formula, space group, system, functional, remark, result
Pd diffusion along the Σ5(210)[001] STGB in fcc Ir, -, -, DFT (r2SCAN), this method missed its lab check, "energy difference between substitutional Pd and the most stable state of Pd there 0.00 eV; energy of the Pd–vacancy pair on the Ir lattice sites above the Pd ground-state configuration there 1.27 eV; relative energy of the Pd interstitial or interstitialcy, referenced to the most stable Pd state there 1.84 eV"
acid hydrolysis by H3O⁺ of the Si–H bond of the silicon model cluster Si(SiH3)F2–H in water, -, "3 further explicit waters, etchant at 1 mol/L, associative path", B3LYP-D4/C-PCM, "this method missed its lab check; probably too high, as the hydronium must stay beside the bond", free energy rise between the two structures that determine the ωB97M-V barrier (25 °C) 106.7 kJ/mol
gas-phase reaction MoI4 + HCl → MoClI3 + HI, -, -, ωB97X-D3(BJ), -, "entropy of activation at 298 K and 1 bar relative to the separated reactants on the triplet path -135.3 J/(mol K); ZPE correction to ΔH‡ (triplet surface, relative to separated reactants) -3.0 kJ/mol"
the reaction CH3CHNCH3* → CH3CNCH3* + H* on Ni/Si-terminated NiSi(010) (axes b < a < c), -, -, rev-vdW-DF2, -, stretched C-H bond length in the TS geometry (bond breaking) 1.79 Å; modulus of the imaginary harmonic frequency of the transition structure on a rigid slab 282 cm^-1; Bader charge on the adsorbate in the transition state (net) -1.17 e; ZPVE correction to the forward barrier height -0.17 eV
gaseous Co(OH), -, name: hydroxocobalt, binary-encounter-Bethe (BEB) theory on G0W0 levels//ωB97X-D3(BJ), not checked against measurements; spin-contaminated, electron-impact total ionization cross section (TICS) at 50 eV 5.86 Å²; electron-impact total ionization cross section (TICS) at 70 eV 6.43 Å²; electron-impact total ionization cross section (TICS) at 100 eV 6.65 Å²; electron-impact total ionization cross section (TICS) at 200 eV 6.02 Å²; electron-impact total ionization cross section (TICS) at 500 eV 4.06 Å²; electron-impact total ionization cross section (TICS) at 1000 eV 2.62 Å²
"ZrCl4 on OH/H-terminated GaN(10-10), one OH per top Ga and one H per top N", -, "coverage 1.01 per nm², intact", HSE06-D3//r2SCAN+rVV10, not checked against measurements, binding energy to the surface (negative if bound) -2.61 eV
the gas-phase silylation Rh(hfac)(CO)2 + SiH2Cl2 → Rh(SiHCl2)(CO)2 + Hhfac, -, "Hhfac: hexafluoroacetylacetone (enol), hfac: hexafluoroacetylacetonate", ωB97M-V//ωB97X-D3(BJ), not checked against measurements; an atom bridges the metal and another atom in the product, enthalpy of reaction at 298 K 92.3 kJ/mol; Gibbs free energy of reaction at 100 °C and 1 bar 78.1 kJ/mol; Gibbs free energy of reaction at 200 °C and 1 bar 74.4 kJ/mol; Gibbs free energy of reaction at 300 °C and 1 bar 70.6 kJ/mol; Gibbs free energy of reaction at 400 °C and 1 bar 66.9 kJ/mol
OsAl, Pm-3m, "self-supporting film (orientation (111), thickness 1.82 nm), 21 atomic layers, both faces Al-terminated", DFT (r2SCAN), -, relaxed interlayer distance between layers 1 and 2 from the top 0.780 Å; relaxed interlayer distance between layers 2 and 3 from the top 0.830 Å; relaxed interlayer distance between layers 3 and 4 from the top 0.935 Å
gas-phase dissociation ScCp2(SH) → ScCp(SH) + Cp, -, -, PBE0-D3(BJ)//ωB97X-D3(BJ), not checked against measurements, BDE(0 K) 4.27 eV
amorphous In-Ga-Zn-O (In:Ga:Zn = 5:1:3), -, "O atom (neighbours Ga at 1.82 Å (which has 4 O), Zn at 1.94 Å (4 O), Zn at 2.10 Å (5 O)), defect-free, quenched sample 5, 1 eV broadening, energy scale calibrated to ZnO's measured peak", r2SCAN with half a core hole, not checked against measurements; a learned potential made the glass, "σ_peak (O K-edge absorption, 1st of 3 peaks) 1.12 Mb; peak absorption cross section at the oxygen K edge (2nd peak out of 3) 1.02 Mb; photoabsorption cross-section σ at the 3rd of 3 O K-edge peaks 0.97 Mb"
silicon, -, "Cr_i–Zn_Si pair, charge 0, spin 2, about Cs symmetry, nucleus: Zn with 4 Si at 2.28 to 2.53 Å and 1 Cr at 2.45 Å, part of the defect, 2.45 Å from the atom with the most spin", DD-PBE0 on HSE06 geometries, -, quadrupole coupling constant of ⁶⁷Zn -38.5 MHz; site spin magnetisation (Voronoi-cell integration) -0.015 electrons
HZO, Pc, "point defect S_O, on the O site with 2 Hf + 2 Zr neighbours at a mean 2.19 Å, net spin 1 μB at charge +5 and 0 μB at charge +4, in a metastable form at charge +4", HISS + one-dimensional multiphonon theory with HSE06 coupling, "it has rearranged away from the named sites; one charge is never the lowest (negative U); an unsure charge correction; one vibration describes it poorly; a lower structure may be missing; the host also self-traps holes; the repulsion is overstated; such values missed their lab check badly, and real capture can be far faster", "hole-capture cross section of the +4 charge state at room temperature, direct multiphonon process 1.5e-20 cm²"